[rev-vdW-DF2] TiF₃* → TiF₂* + F* on the Si/Ti-terminated C54-TiSi₂(131) surface (lattice parameters a < b < c) (remark: this method puts whole depositions too far uphill): ΔE_rxn (species adsorbed separately) = -0.05 eV
[optB88-vdW//rev-vdW-DF2] elementary step cyclo[C(O)CHCH₂CHCHCHCHCH]* + O* -> cyclo[C(O)CCH₂CHCHCHCHCH]* + OH* on the Rh(100) surface (remark: not checked against measurements): ΔE_rxn (species adsorbed separately) = 0.55 eV
[optB88-vdW//rev-vdW-DF2] reaction Mo((CH3)3CN)2(N(CH3)2)2* → Mo(CH3C(CH2)(CH3)N)((CH3)3CN)(N(CH3)2)2* + H* on Si-terminated Mo5Si3(110) (remark: this method puts whole depositions too far uphill): ΔE_rxn (species adsorbed separately) = -0.18 eV
[rev-vdW-DF2] splitting of CHCHCHCHC* into co-products CHCHCHC* and CH* on the (111) face of platinum (remark: not checked against measurements): ΔE_rxn (species adsorbed separately) = 0.06 eV
[rev-vdW-DF2] surface reaction Ru(CH₃C(CH)C(CH₂)CH₃)(ads) → Ru(ads) + CH₃C(CH)C(CH₂)CH₃(ads) on RuAl(110), Al/Ru-terminated (remark: this method puts whole depositions too far uphill): ΔE_rxn (species adsorbed separately) = 0.28 eV
[RPBE//rev-vdW-DF2] reaction Hf(HN(CH3)2)(N(CH3)2)2(NH2)* → Hf(N(CH3)2)2(NH2)* + HN(CH3)2* on Hf/N-terminated HfN(100) (remark: this method puts whole depositions too far uphill): ΔE_rxn (species adsorbed separately) = 0.08 eV
[r2SCAN+rVV10//rev-vdW-DF2] AlH(CH₃)₂* + CuCl* → AlH(CH₃)₂Cl* + Cu* over Al/Cu-terminated η2-CuAl(001), axes labelled so that b < c < a (remark: this method puts whole depositions too far uphill): ΔE_rxn (species adsorbed separately) = 0.56 eV
[optB88-vdW//rev-vdW-DF2] the reaction SiBr* + H* → HBr* + Si* on W(110) (remark: not checked against measurements): ΔE_rxn (species adsorbed separately) = 1.62 eV
[optB88-vdW//rev-vdW-DF2] reaction Al(Cp)* → Al* + (Cp)* on Al-terminated NiAl(100) (remark: this method puts whole depositions too far uphill; an adsorbate's ring lies on the surface, and has nearly left its metal): ΔE_rxn (species adsorbed separately) = -0.94 eV
[RPBE//rev-vdW-DF2] surface dissociation step Ti(CH₃)₂* + * → Ti(CH₂)(CH₃)* + H* on Si/Ti-terminated Ti₅Si₃(0001) (remark: this method puts whole depositions too far uphill; the program warned about an electronic state): ΔE_rxn (species adsorbed separately) = -0.68 eV
[optB88-vdW//rev-vdW-DF2] reaction Si3H8* → SiH3SiH2* + SiH3* on Ni-terminated δ-Ni2Si(100) (axes b < a < c) precovered with 2.9 CH2CHCH2 per nm², simulation cell of 1.05 nm² in the surface plane (remark: not checked against measurements; the layer rearranges into a higher form than its reference, and a lower one may exist; an adsorbate has partly split; it may split as it lands): ΔE_rxn (species adsorbed separately) = -0.71 eV
[rev-vdW-DF2//r2SCAN+rVV10] clean TiO₂(110) (rutile), etch step *OH + *OH → *O + H2O(g) (H2O forming from OH and a neighbouring OH; once the site has reacted with 2 HCl), lateral cell area of 1.15 nm² (remark: not checked against measurements; other bonds change too; sensitive to the slab's thickness; the initial surface may have a lower form): ΔEr to the separated products at the best site found = 1.35 eV